r2SCAN predicts that O1 S2 Y2 (P21/c, no. 14) (remark: without LO-TO splitting) has a highest phonon wavenumber at q = 0 (without LO–TO splitting) of 516 cm-1.
r²SCAN+rVV10 gives Br3 Ge1 Na1 (R3c, no. 161) a shear modulus of elasticity of 8.5 GPa and an E of 22 GPa.
r²SCAN+D4 predicts that Bi1 Cl1 I2 (C2/m, no. 12) has an electron density-of-states effective mass of 1.41 mₑ, a minimum energy separation to the next conduction band for states near the CBM of 0.46 eV, a lightest principal electron mass of 0.15 mₑ, a m*_e along the heaviest axis of 5.17 mₑ, an interband spacing to the next-higher band at the electron band edge of 1.17 eV and a hole density-of-states effective mass of 4.47 mₑ.
r2SCAN predicts that Li4Ge5O12 (I212121) has a magnetic moment per atom of 0.0 μB per atom.
r2SCAN predicts that GeO2 (germanium dioxide) (P-31m, no. 162) has a ρ of 6.34 g/cc, a decomposition energy ΔE_d (compound minus competing phases) of 125 meV atom⁻¹ and a cohesive energy of 4.88 eV per atom. In the lab, GeO2 (phase not stated) shows a cohesive energy of 5.01 eV per atom (heats of formation). In the lab, GeO2 (α) shows a density of 6.239 g/cm³.
PBEsol, for the best-conducting or the mean polarisation gives YMg2Ru2 intermetallic (I4/mmm, no. 139) (wavelength: 633, thickness: 10) a lowest plasmon excitation energy (polarization-averaged or polarized along the best-conducting direction) of 11.12 eV.
r2SCAN predicts that ScOs intermetallic (Pm-3m, no. 221) has a V/N of 16 Å^3/atom.
r2SCAN gives Sr2PtTiO6 (I4/m) a formation energy from the elements of -2.6 eV per atom.
r2SCAN gives the sodium lithium arsenide NaLiAs2 (P21/c, no. 14) a formation energy from the elements of -0.5 eV per atom.
r2SCAN predicts that fergusonite-type neodymium tantalate (temperature: 300) has a maximum directional lattice thermal conductivity at 300 K from the Boltzmann transport equation with r2SCAN of 4.93 W/(m K), an isotopically pure average lattice thermal conductivity at 300 K (r2SCAN, BTE) of 4.25 W/(m K), a fractional four-phonon contribution to the inverse lifetime of heat-carrying phonons at 300 K from Boltzmann transport theory at the r2SCAN level of 9 % and a mean free path above which phonons carry half of the heat at 300 K (Boltzmann transport, r²SCAN) of 15.1 nm.
PBEsol gives NiPtBe2 intermetallic (Fm-3m, no. 225) a ρ_el-ph (T = 300 K, lowest-resistivity direction) of 5.85 μΩ cm, an electrical resistivity anisotropy ratio (max/min) of 1.00, a Ziman resistivity ρ_e-ph at T = 77 K of 0.68 μΩ cm, a phonon-limited temperature coefficient of resistivity α (300 K) of 0.42 % per K, an electron momentum relaxation time at 300 K (Drude model) of 19.2 fs and a plasma frequency (PBEsol) of 6.60 eV.
r2SCAN predicts that Cs1 O2 Sb1 (C2/c, no. 15) has a lightest principal electron mass of 0.94 mₑ, a m*_e along the heaviest axis of 1.28 mₑ, an electron density-of-states effective mass of 1.76 mₑ, an interband spacing to the next-higher band at the electron band edge of 1.02 eV, a minimum energy separation to the next conduction band for states near the CBM of 0.77 eV and a m_h* along the lightest direction of 1.30 mₑ.
PBEsol gives Tl2PdTe3 (P-3m1) a V/N of 28 Å^3/atom.
rev-vdW-DF2 gives the thallium platinum bromide Tl2PtBr4 (I4/mmm, no. 139) a calculated energy band gap of 1.1 eV.
r²SCAN+rVV10 gives CsYBr3 (P63/mmc) a V/N of 35 Å^3/atom.
PBEsol, Reuss's bound at 300 K gives the yttrium aluminum silicide Y2AlSi2 (Immm, no. 71) a Reuss-averaged bulk modulus at 300 K (PBEsol) of 89.5 GPa.
r²SCAN+rVV10 gives ThCr2Si2-type BaPd2As2 (I4/mmm) a magnetic moment per atom of 0.0 μB per atom.
r²SCAN+rVV10 predicts that the lithium zinc oxide Li6Zn2O5 (C2/m, no. 12) has a magnetic moment per atom of 0.0 μB per atom.
an independent-particle absorption spectrum (r²SCAN+rVV10, shifted to HSE06's gap) predicts that Sr2CuSbI2 (R3m) has a birefringence value (Δn) at λ = 589 nm of 0.820, an index of refraction at 589 nm of 2.99 and a calculated optical absorption edge minus bandgap of 0.87 eV.
r2SCAN gives NbIrSi (Pnma) a Fermi velocity v_F of 3.22 10⁵ m/s.
PBEsol gives the titanium niobium silicide Ti2NbSi (I-4, no. 82) a V/N of 16 Å^3/atom.
r2SCAN predicts that Hg3 S1 Te2 (Imm2, no. 44) (temperature: 300, doping: 20) has an inertial (conductivity) effective mass at 300 K with 10²⁰ electrons/cm³ of 0.24 mₑ, a complexity factor (n-type, 10²⁰ carriers/cm³, 300 K) of 0.6, a best-axis power factor S²σ at optimal electron doping at 300 K for a relaxation time of 10 fs of 1.7 μW/(cm K²), a p-type conductivity mass at 300 K and a doping level of 10²⁰ cm⁻³ of 0.51 mₑ, a complexity factor (p-type, 10²⁰ carriers/cm³, 300 K) of 1.5 and a p-type PF_max (best axis, 300 K, τ = 10 fs) of 8.2 μW/(cm K²).
r2SCAN gives layered LiRhO2 (temperature: 300) a maximum directional lattice thermal conductivity at 300 K from the Boltzmann transport equation with r2SCAN of 8.80 W/(m K), an isotopically pure average lattice thermal conductivity at 300 K (r2SCAN, BTE) of 6.87 W/(m K), a fractional four-phonon contribution to the inverse lifetime of heat-carrying phonons at 300 K from Boltzmann transport theory at the r2SCAN level of 31 % and a mean free path above which phonons carry half of the heat at 300 K (Boltzmann transport, r²SCAN) of 8.2 nm.
r²SCAN+rVV10 predicts that HgBr (mercurous bromide) (P-3m1, no. 164) has a formation energy from the elements of -0.4 eV per atom. In experiments on Hg2Br2 (tetragonal, I4/mmm), the formation enthalpy is -206.9 kJ/mol.